DFT results

ordered Zn0.5Cd0.5Se0.75Te0.25 in Pm, No. 6 / GW (G0W0 from r²SCAN) / theoretical lowest direct bandgap 1.250 eV